r2SCAN+rVV10 predicts that the reaction O-Sn(NMe2)3* + H → O-Sn(NMe2)2* + HNMe2 (ligand's removal by a hydrogen atom; following O-H* + Sn(NMe2)4 → O-Sn(NMe2)3* + HNMe2; the grafted Sn is bonded to one O of the surface) on hydroxylated (101) surface of α-cristobalite SiO₂, 4.9 OH nm⁻², all single silanols (1.63 nm² cell) has a R(H-N) in the transition-state geometry, new bond of 1.66 Å, a R(Sn-N) in the transition-state geometry, bond broken of 2.07 Å and a lower-bound estimate of the transition structure's imaginary frequency of 739 cm^-1. r2SCAN+rVV10 predicts that the reaction phenol → C6H5O* + H* (by C-H scission, with the H going to the surface's N) on bare TiN(100) (1.16 nm² cell) has a H–N separation at the saddle point for the bond that forms of 1.24 Å, a C–H separation at the saddle point for the bond that breaks of 1.50 Å and a minimum possible magnitude of the transition state's imaginary frequency of 1108 cm^-1.